- OH-terminated 4H-SiC(0001) (one OH per surface Si atom), C atom (in C3H9Si; bonded to 3 H and Si; one of 3 alike) of the adsorbed product of the step O-H* + SiMe3(NMe2) → O-SiMe3* + HNMe2, adsorbate coverage of 1.02 per nm²: HSE06 ΔSCF on r²SCAN+rVV10 geometries (remark: its lab check passed, but had no case like this; an idealized termination; the product may have lower forms) C 1s binding energy (referenced to the vacuum level of the adsorbate-free surface, calibrated to one measured line) 288.96 eV, C 1s CLS relative to the substrate component 1.11 eV
- RhH(PF$_{3}$)$_{2}$* → Rh(PF$_{3}$)$_{2}$* + H* on Rh(111): rev-vdW-DF2 Rh-H separation at the saddle point for the dissociating bond 2.36 Å, magnitude of the imaginary frequency at the transition state in the rigid-slab approximation 322 cm^-1, net QTAIM charge on the adsorbate in the transition state -0.15 e, ZPE correction to E$_{a}$,fwd -0.04 eV
- reaction SiCH2CHCH2* → CH2CHCH2* + Si* on Si-terminated MnP-type RhSi(011) (axes b < a < c): optB88-vdW//rev-vdW-DF2 (remark: not checked against measurements) reaction energy with each species adsorbed separately -0.05 eV
- wurtzite AlN in P63mc, Li on Al's site, charge -2, no free-carrier scattering, 1e20 defects/cm³: HSE06 (partly with r²SCAN force constants) + T-matrix and Boltzmann transport (remark: the same calculation in r2SCAN missed its lab check on dopants that give free carriers) average phonon-defect scattering rate at 2 THz due to the mass difference only 0.060 ns⁻¹, average phonon-defect scattering rate at 3 THz due to the mass difference only 0.29 ns⁻¹, average phonon-defect scattering rate at 4 THz due to the mass difference only 0.88 ns⁻¹, average phonon-defect scattering rate at 6 THz due to the mass difference only 4.2 ns⁻¹, average phonon-defect scattering rate at 8 THz due to the mass difference only 22 ns⁻¹, average phonon-defect scattering rate at 12 THz due to the mass difference only 82 ns⁻¹
- reaction intermediate for Si–O bond cleavage by OH⁻ in the SiO$_{2}$ cluster model Si(OSiH$_{3}$)(OH)F-OSiH$_{3}$ in aqueous solution, 3 further explicit waters, etchant at 1 mol/L, associative path; at this point: adduct: B3LYP-D4/C-PCM r(Si–O_leaving) 1.675 Å
- amorphous ternary oxide containing indium and gallium in a mole ratio of 3 to 1, O atom (bonded to 4 In; 3.19 Å from the defect) at an O vacancy holding one H (charge -1; as H on metal; the missing O was bonded to 1 In and 2 Ga; nearest metals Ga at 1.8 Å, In at 2.0 Å, Ga at 2.7 Å, Ga at 3.0 Å and Ga at 3.5 Å): r2SCAN (remark: such values missed their lab check; a learned potential made the glass; it may ionize in a larger cell; metals trap two of the electrons, and in HSE06 such forms are almost never as stable as charge +1) ¹⁷O quadrupolar coupling constant C_Q -3.20 MHz, η$_{Q}$ 0.79
- the gas-phase reaction Ti(NMe2) → Ti + NMe2: PBE0-D3(BJ) Ti-N internuclear distance to the outgoing ligand in the undissociated reactant 1.914 Å, Σ(Wiberg-Mayer bond orders) to the leaving ligand 0.98, reciprocal of the compliance constant of the bond that breaks 294 N/m, Bader charge of the leaving ligand in the reactant -0.62 e, electronic bond dissociation energy without fragment relaxation 309 kJ/mol
- clean Ir(111) surface, C atom (in C4O4W; bonded to O and W; one of 3 alike) of reacted W(CO)6 (split into C4O4W (on Ir) and 2 × CO (on Ir)), adsorbate coverage of 0.98 per nm²: RPBE ΔSCF on r²SCAN+rVV10 geometries (remark: its lab check passed, but had no case like this; other products may be lower) C 1s BE (vs. E$_{F}$, one-point calibration to experiment) 285.30 eV
- amorphous 3:1:1 indium-gallium-zinc oxide, O atom (bonded to 1 In and 2 Zn at 1.89 to 2.02 Å), melt-quench model no. 3, without defects: r²SCAN with semicore states (remark: such values missed their lab check; a learned potential made the glass) ¹⁷O quadrupolar coupling constant C_Q 5.00 MHz
- Pt(CH$_{2}$) adsorbed on the Pt(111) surface: rev-vdW-DF2 sum of net atomic Bader charges over the adsorbate 0.06 e, ΔΦ$_{ads}$ at an area of 1.29 nm² per adsorbate -0.50 eV, highest harmonic wavenumber of the adsorbate 3001 cm^-1
- CH$_{3}$NH* → CH$_{2}$NH* + H* on Mo(321): r²SCAN+rVV10//rev-vdW-DF2 (remark: the same calculation in rev-vdW-DF2 missed its lab check) energy barrier for the surface reaction from the adsorbed initial state 0.48 eV
- Ru(0001)-(1×1)-H with H in all fcc hollows, surface Ru atom (bonded to 2 H and 9 Ru; level with the adsorbate-free surface's top heavy atom) beside reacted CF (turned into CHF (with H from the slab, on Ru)), adsorbate coverage of 0.99 per nm²: RPBE ΔSCF on r²SCAN+rVV10 geometries (remark: its lab check passed, but had no case like this; other products may be lower) Ru 3d5/2 BE (vs. E$_{F}$, one-point calibration to experiment) 279.82 eV, Ru 3d5/2 CLS relative to the substrate component -0.18 eV